At the r2SCAN+rVV10 level, Ag5PdTe6 (#12) shows an imaginary part of the interband dielectric function at 0.5 eV of 114, an imaginary part of the interband dielectric function at 0.75 eV of 73, an imaginary part of the interband dielectric function at 1 eV of 38, an imaginary part of the interband dielectric function at 1.25 eV of 21, an imaginary part of the interband dielectric function at 1.5 eV of 14 and an imaginary part of the interband dielectric function at 2 eV of 6.4.